Simulation summary

cubic Sc2CoIn (Fm-3m) was studied in r2SCAN meta-GGA, where its highest magnetic moment on any atom equals 1.79 Bohr magnetons, its magnetic polarization J equals 0.00 T, its abs(P(EF)) equals 0.00 % and its energy of the lowest non-ferromagnetic order relative to the ferromagnetic state equals -19 meV per magnetic atom. Within r2SCAN+U+rVV10, the (1 0 0) facet of spinel Mn ferrite is found to have a surface energy per unit area of 1.49 J/m2. Within r2SCAN meta-GGA, Sc2RuTl (P4/mmm) is found to have a density of 8.34 g cm⁻³, a decomposition energy (negative if stable) of -24 meV atom⁻¹, a cohesive energy of 4.66 eV per atom and a density of states at the Fermi energy of 0.33 per eV per atom. Within r2SCAN+rVV10, trigonal Tl2Mg2S5 (P-3m1) is found to have a net magnetization of 0.00 μ_B/atom. Within HSE06 hybrid DFT, monoclinic LaY7O12 (C2/c) is found to have a calculated Eg (direct) of 5.64 eV, a calculated E_gap with SO coupling of 5.58 eV, a density of 5.20 g cm⁻³ and a decomposition energy (negative if stable) of 13 meV atom⁻¹. monoclinic La2Ir2Sn (C2/c) was studied in r2SCAN+rVV10, where its shear modulus equals 35 GPa and its Young modulus equals 95 GPa. orthorhombic RhSn11O24 (Pmmm) was studied in r2SCAN meta-GGA, where its density equals 6.91 g cm⁻³, its decomposition energy (negative if stable) equals 20 meV atom⁻¹ and its cohesive energy equals 4.81 eV per atom. The (3 3 1) facet of cubic La6CoPb2 (Fm-3m) (nonmagnetic calculation) was studied in r2SCAN meta-GGA, where its work function Φ equals 2.42 eV. Within r2SCAN meta-GGA, the (1 -1 0) facet of triclinic PbBi16O19(SO3)7 (P1) is found to have a surface energy per unit area of 0.33 J/m2. Within r2SCAN+U, In11VMo12O48 (Cmmm) is found to have a calculated bandgap energy of 1.24 eV. monoclinic BiCd2AlO6 (P21/c) was studied in HSE06 hybrid DFT, where its calculated bandgap energy equals 2.07 eV. tetragonal RhZn8GaSi6Sb16 (I-4) (nonmagnetic calculation) was studied in HSEsol, where its enthalpy of formation equals -0.02 eV per atom. The (0001) facet of hexagonal Mg6CdIn (P-6m2) was studied in r2SCAN meta-GGA (remark: on the Mg3In side of (0001), nearest to Mg), where its H2 dissociation barrier starting from the gas-phase molecule at the r2SCAN level equals 1.038 eV and its transition-state energy ETS for dissociative adsorption of H2 (r²SCAN) equals 1.04 eV. orthorhombic Mn16O3TeF24 (I222) was studied in r2SCAN+U, where its bulk modulus B equals 80 GPa. triclinic CsGeTaS5 (P-1) was studied in HSE06 hybrid DFT, where its calculated bandgap energy equals 1.71 eV. Measurements on CsGeTaS5 (triclinic) find a band gap of 1.99 eV. Within r2SCAN+rVV10, tetragonal Cu8Ga (I4/mmm) is found to have a calculated bandgap energy of 0.00 eV.